Simulation summary

an O vacancy near the interface of amorphous La2O3 on amorphous HfO2 (1.2 Å into the amorphous La2O3 from interface 1, total charge +1, reaction: H in the O vacancy → the vacancy + H on a nearby anion) was studied in r2SCAN + transition-state theory with a kT/h prefactor (remark: one path at one site in one model; an end point may not be fully relaxed; may include a change elsewhere in the stack; not checked against measurements), where its log10 of the ZPE-corrected forward rate constant in s⁻¹ at 125 °C equals -19.4 and its log10 of the ZPE-corrected forward rate constant in s⁻¹ at 400 °C equals -6.0. Within HSE06 + transition-state theory with a kT/h prefactor, a Ge dangling bond, two Ge and one Si backbonds, near the SiO$_{2}$/Si$_{0.25}$Ge$_{0.75}$(001) interface with relaxed Si$_{0.25}$Ge$_{0.75}$ (0.5 Å into the Si0.25Ge0.75 from interface 2, total charge 0, reaction: Ge-H + H′2 → Ge-H′ + HH′) (remark: one path at one site in one model; this method missed its lab check) is found to have a log10 of the ZPE-corrected forward rate constant in s⁻¹ at 125 °C of -24.1, a log10 of the ZPE-corrected forward rate constant in s⁻¹ at 400 °C of -8.7, a common logarithm of the zero-point-corrected back-reaction rate in s⁻¹ at 125 °C of -14.4 and a common logarithm of the zero-point-corrected back-reaction rate in s⁻¹ at 400 °C of -3.0. Within r2SCAN + transition-state theory with a kT/h prefactor, a normal Si-O bond at the orthorhombic Hf$_{0.5}$Zr$_{0.5}$O$_{2}$(100)/amorphous SiO$_{2}$ interface (0.6 Å into the amorphous SiO2 from interface 1, total charge 0, reaction: Si-O + HCl → Si-Cl + H-O) (remark: one path at one site in one model; not checked against measurements) is found to have a log10 of the ZPE-corrected forward rate constant in s⁻¹ at 125 °C of -26.0, a log10 of the ZPE-corrected forward rate constant in s⁻¹ at 400 °C of -9.9, a common logarithm of the zero-point-corrected back-reaction rate in s⁻¹ at 125 °C of -12.5 and a common logarithm of the zero-point-corrected back-reaction rate in s⁻¹ at 400 °C of -1.9. Within HISS + transition-state theory with a kT/h prefactor, a threefold-coordinated Ga with a dangling bond, bonded to two As and one O, near the interface of Al$_{2}$O$_{3}$ on the cation-terminated In$_{0.5}$Ga$_{0.5}$As(001) surface (0.5 Å into the In0.5Ga0.5As from interface 2, the lower cation-terminated (001) face of In0.5Ga0.5As against Al2O3, total charge -1, reaction: Ga-H + H in a bond of the channel → bare Ga + H2) (remark: one path at one site in one model; the bonds that change differ from those named; not checked against measurements) is found to have a log10 of the ZPE-corrected forward rate constant in s⁻¹ at 125 °C of -0.1, a log10 of the ZPE-corrected forward rate constant in s⁻¹ at 400 °C of 5.5, a common logarithm of the zero-point-corrected back-reaction rate in s⁻¹ at 125 °C of 4.9 and a common logarithm of the zero-point-corrected back-reaction rate in s⁻¹ at 400 °C of 8.4. Within HSE06+D3(BJ) + transition-state theory with a kT/h prefactor, a regular Al-Sn bond near the interface of amorphous Al2O3 on SnO(001) (0.7 Å into the SnO from interface 1, total charge 0, reaction: Al-Sn + NH3 → Al-NH2 + H-Sn) (remark: one path at one site in one model; may include a change elsewhere in the stack; not checked against measurements) is found to have a log10 of the ZPE-corrected forward rate constant in s⁻¹ at 125 °C of -19.3, a log10 of the ZPE-corrected forward rate constant in s⁻¹ at 400 °C of -5.9, a common logarithm of the zero-point-corrected back-reaction rate in s⁻¹ at 125 °C of -6.8 and a common logarithm of the zero-point-corrected back-reaction rate in s⁻¹ at 400 °C of 1.5. Within HISS + transition-state theory with a kT/h prefactor, a regular As-As bond near the interface of Al2O3 on As-terminated GaAs(001) (1.5 Å into the GaAs from interface 2, the lower As-terminated (001) face of GaAs against Al2O3, total charge 0, reaction: As-As + H2O → As-OH + H-As) (remark: one path at one site in one model; the molecule starts bonded to another atom; may include a change elsewhere in the stack; not checked against measurements) is found to have a log10 of the ZPE-corrected forward rate constant in s⁻¹ at 125 °C of -21.9 and a log10 of the ZPE-corrected forward rate constant in s⁻¹ at 400 °C of -7.4. an unsaturated bond on a Ga atom bonded to three N atoms, close to the interface of Al$_{2}$SiO$_{5}$ on GaN(0001) (0.9 Å into the GaN from interface 1, the Ga face, (0001), of GaN against Al2SiO5, total charge 0, reaction: Ga-H + H′2 → Ga-H′ + HH′) was studied in RPBE + transition-state theory with a kT/h prefactor (remark: one path at one site in one model; not checked against measurements), where its log10 of the ZPE-corrected forward rate constant in s⁻¹ at 125 °C equals 1.8, its log10 of the ZPE-corrected forward rate constant in s⁻¹ at 400 °C equals 6.6, its common logarithm of the zero-point-corrected back-reaction rate in s⁻¹ at 125 °C equals 5.6 and its common logarithm of the zero-point-corrected back-reaction rate in s⁻¹ at 400 °C equals 8.8. an O vacancy near the interface of HfO2 on Ge(001) (1.2 Å into the amorphous HfO2 from interface 1, the upper (001) face of Ge against HfO2, total charge +1, reaction: H in the O vacancy → the vacancy + H on a nearby anion) was studied in HISS + transition-state theory with a kT/h prefactor (remark: one path at one site in one model; not checked against measurements), where its log10 of the ZPE-corrected forward rate constant in s⁻¹ at 125 °C equals 8.7 and its log10 of the ZPE-corrected forward rate constant in s⁻¹ at 400 °C equals 10.7. Within HSE06 + transition-state theory with a kT/h prefactor, O vacancy near the amorphous Al$_{2}$O$_{3}$/amorphous InGa$_{3}$Zn$_{2}$O$_{8}$ interface (2.3 Å into the amorphous InGa3Zn2O8 from interface 2, total charge 0, reaction: the O vacancy + H2 → 2 H on its cations) (remark: one path at one site in one model; only one step of a longer route, starting from an intermediate; not checked against measurements) is found to have a log10 of the ZPE-corrected forward rate constant in s⁻¹ at 125 °C of 7.0, a log10 of the ZPE-corrected forward rate constant in s⁻¹ at 400 °C of 9.7, a common logarithm of the zero-point-corrected back-reaction rate in s⁻¹ at 125 °C of -5.3 and a common logarithm of the zero-point-corrected back-reaction rate in s⁻¹ at 400 °C of 2.4. Within HSE06 + transition-state theory with a kT/h prefactor, a Ge dangling bond (backed by three Ge) near the interface of GeO2 on Ge(001) (0.9 Å into the Ge from interface 1, total charge 0, reaction: Ge-H + HCl → Ge-Cl + H2) (remark: one path at one site in one model; not checked against measurements) is found to have a log10 of the ZPE-corrected forward rate constant in s⁻¹ at 125 °C of -7.9, a log10 of the ZPE-corrected forward rate constant in s⁻¹ at 400 °C of 0.8, a common logarithm of the zero-point-corrected back-reaction rate in s⁻¹ at 125 °C of -0.7 and a common logarithm of the zero-point-corrected back-reaction rate in s⁻¹ at 400 °C of 5.1. Within r2SCAN + transition-state theory with a kT/h prefactor, a regular Sn-O bond near the interface of amorphous SiO2 on rutile SnO2(101) (0.8 Å into the rutile SnO2 from interface 1, total charge 0, reaction: Sn-O + H2 → Sn-H + H-O) (remark: one path at one site in one model; the bonds that change differ from those named; not checked against measurements) is found to have a log10 of the ZPE-corrected forward rate constant in s⁻¹ at 125 °C of 5.6, a log10 of the ZPE-corrected forward rate constant in s⁻¹ at 400 °C of 8.8, a common logarithm of the zero-point-corrected back-reaction rate in s⁻¹ at 125 °C of -5.1 and a common logarithm of the zero-point-corrected back-reaction rate in s⁻¹ at 400 °C of 2.5. Within r2SCAN + transition-state theory with a kT/h prefactor, a near-interface Ge dangling-bond defect backed by one Ge and two Si at SiO$_{2}$ on relaxed Si$_{0.5}$Ge$_{0.5}$(001) (0.5 Å into the Si0.5Ge0.5 from interface 2, total charge 0, reaction: Ge-H → bare Ge + H on a nearby anion) (remark: one path at one site in one model; the same calculation in HSE06 missed its lab check) is found to have a log10 of the ZPE-corrected forward rate constant in s⁻¹ at 125 °C of -10.7 and a log10 of the ZPE-corrected forward rate constant in s⁻¹ at 400 °C of -0.8. Within r2SCAN+rVV10 + transition-state theory with a kT/h prefactor, an O3≡Si• dangling bond near the SiO$_{2}$/Si$_{0.75}$Ge$_{0.25}$(110) interface, with the Si$_{0.75}$Ge$_{0.25}$ pseudomorphically strained to Si (4.3 Å into the amorphous SiO2 from interface 2, total charge 0, reaction: Si• + HCl → Si-Cl + H) (remark: one path at one site in one model; an end point may not be fully relaxed; a higher saddle may be missing; not checked against measurements) is found to have a log10 of the ZPE-corrected forward rate constant in s⁻¹ at 125 °C of 4.6, a log10 of the ZPE-corrected forward rate constant in s⁻¹ at 400 °C of 8.2, a common logarithm of the zero-point-corrected back-reaction rate in s⁻¹ at 125 °C of -8.2 and a common logarithm of the zero-point-corrected back-reaction rate in s⁻¹ at 400 °C of 0.6. Within HISS + transition-state theory with a kT/h prefactor, O vacancy near the amorphous ZrO$_{2}$/amorphous Al$_{2}$O$_{3}$ interface (5.2 Å into the amorphous Al2O3 from interface 1, total charge 0, reaction: the O vacancy + H2 → 2 H on its cations) (remark: one path at one site in one model; not checked against measurements) is found to have a log10 of the ZPE-corrected forward rate constant in s⁻¹ at 125 °C of 6.5, a log10 of the ZPE-corrected forward rate constant in s⁻¹ at 400 °C of 9.4, a common logarithm of the zero-point-corrected back-reaction rate in s⁻¹ at 125 °C of -16.3 and a common logarithm of the zero-point-corrected back-reaction rate in s⁻¹ at 400 °C of -4.2. Within r2SCAN + transition-state theory with a kT/h prefactor, a Si dangling bond (backed by three C) near the interface of SiO2 on 4H-SiC(1-100) (0.2 Å into the 4H-SiC from interface 1, total charge 0, reaction: Si• + H2O → Si-OH + H) (remark: one path at one site in one model; not checked against measurements) is found to have a log10 of the ZPE-corrected forward rate constant in s⁻¹ at 125 °C of 2.3 and a log10 of the ZPE-corrected forward rate constant in s⁻¹ at 400 °C of 6.9. Within HSE06 + transition-state theory with a kT/h prefactor, a Ge dangling bond (backed by three Ge) near the interface of Al2O3 on Ge(001) (0.6 Å into the Ge from interface 2, the lower (001) face of Ge against Al2O3, total charge 0, reaction: among the atoms of Ge• + HCl, a step that breaks O-Al, Al-Cl, O-H and Al-Cl and forms Ge-Cl, Ge-H and Al-O) (remark: one path at one site in one model; a more direct path may be much lower; not checked against measurements) is found to have a log10 of the ZPE-corrected forward rate constant in s⁻¹ at 125 °C of -20.9, a log10 of the ZPE-corrected forward rate constant in s⁻¹ at 400 °C of -6.9, a common logarithm of the zero-point-corrected back-reaction rate in s⁻¹ at 125 °C of 4.4 and a common logarithm of the zero-point-corrected back-reaction rate in s⁻¹ at 400 °C of 8.1.